beryllium oxide(0001) surface [P6_3/m, hexagonal], 6.9 Å film / GGA-PBEsol / E_vac − E_VBM 7.5 eV
magnesium tin zinc oxide MgSn4ZnO6, neutral zinc antisite on the tin site (site 2 of 4) in a sheet, 36-atom cell / GGA-PBEsol / calculated largest Eg near the Fermi energy 2.369 eV / calculated E_gap (HOMO-LUMO) 2.369 eV